Fm$\bar{3}$m CsF (100) on F$\bar{4}$3m TmNiSb (110), fit 3
functional: r2SCAN+rVV10
work of separation: 0.719 J/m^2
shortest interatomic distance across the interface: 2.10 angstrom
interfacial dipole shift: -3.46 eV

P6$_3$/mmc ZrNi$_3$ (10$\bar{1}$1) on Pm$\bar{3}$m HoRh (110)
functional: r2SCAN+rVV10
work of separation: 3.61 J/m^2
shortest interatomic distance across the interface: 2.46 angstrom
contact potential difference Φ(ZrNi$_3$) − Φ(HoRh): 0.648 eV

Im$\bar{3}$m Fe (111) on P2$_1$/m Pt$_6$Si$_5$ (001)
functional: r2SCAN+rVV10
work of separation: 4.11 J/m^2
shortest interatomic distance across the interface: 2.36 angstrom
contact potential difference Φ(Fe) − Φ(Pt$_6$Si$_5$): -1.28 eV

I4/mmm In (101) on P6$_3$/mmc Hf (10$\bar{1}$1), fit 3
functional: r2SCAN+rVV10
work of separation: 2.92 J/m^2
shortest interatomic distance across the interface: 3.08 angstrom
contact potential difference Φ(In) − Φ(Hf): -0.0918 eV

Pnma CaTiO$_3$ (010) on I4$_1$/amd TiO$_2$ (101), fit 3
functional: r2SCAN+rVV10
work of separation: 1.21 J/m^2
shortest interatomic distance across the interface: 1.75 angstrom
interfacial dipole shift: -2.06 eV

R$\bar{3}$m KTbS$_2$ (0001) on Cmcm Ta$_3$N$_5$ (001)
functional: r2SCAN+rVV10
work of separation: 0.706 J/m^2
shortest interatomic distance across the interface: 2.64 angstrom
interfacial dipole shift: -2.99 eV

R-3c NdAlO3(0001) on P42/mnm TiO2(101)
functional: r2SCAN+rVV10
work of separation: 2.12 J/m^2
shortest interatomic distance across the interface: 1.86 angstrom
interfacial dipole shift: -0.607 eV

P-4m2 CdZnTe2(100) [zincblende (110)] on Pnma CaSnO3(100)
functional: r2SCAN+rVV10
work of separation: 0.601 J/m^2
shortest interatomic distance across the interface: 1.87 angstrom
interfacial dipole shift: -0.368 eV

Rh (111)/rock salt-structured NaCl (001)
functional: r2SCAN+rVV10
remark: this method failed a lab check: a work of adhesion's change between two substrates
work of separation: 0.540 J/m^2
work of adhesion (capped at twice the metal surface energy): 0.539 J/m^2
Young contact angle θ$_Y$: 143 degrees

Pm$\bar{3}$m ZrRh$_3$ (110) on Pnma SrZrO$_3$ (010)
functional: r2SCAN+rVV10
remark: this method failed a lab check: work of separation
work of separation: 2.08 J/m^2

C2/m SrBi2O4(100) on Pnma YAlO3(100), fit 2
functional: r2SCAN+rVV10
work of separation: 0.629 J/m^2
shortest interatomic distance across the interface: 2.21 angstrom
interfacial dipole shift: -0.687 eV

Amm2 BaTiO3(100) on Fm-3m PbS(100)
functional: r2SCAN+rVV10
work of separation: 1.39 J/m^2
shortest interatomic distance across the interface: 2.53 angstrom
interfacial dipole shift: 0.367 eV

P6$_3$mc AlN (11$\bar{2}$0) on R$\bar{3}$c CaCO$_3$ (10$\bar{1}$4)
functional: r2SCAN+rVV10
work of separation: 1.21 J/m^2
shortest interatomic distance across the interface: 1.84 angstrom
interfacial dipole shift: 0.452 eV

P4/mmm K$_2$PdCl$_4$ (001) on Fd$\bar{3}$m C (100)
functional: r2SCAN+rVV10
work of separation: 0.202 J/m^2
shortest interatomic distance across the interface: 3.19 angstrom
interfacial dipole shift: -0.588 eV

Pm$\bar{3}$m TiIr$_3$ (110) on Cmcm Pd$_3$S (110), fit 3
functional: r2SCAN+rVV10
work of separation: 3.99 J/m^2
shortest interatomic distance across the interface: 2.39 angstrom
contact potential difference Φ(TiIr$_3$) − Φ(Pd$_3$S): -0.828 eV

Im$\bar{3}$m V (100) on P2$_1$3 RuSi (100)
functional: r2SCAN+rVV10
remark: this method failed a lab check: work of separation
work of separation: 4.64 J/m^2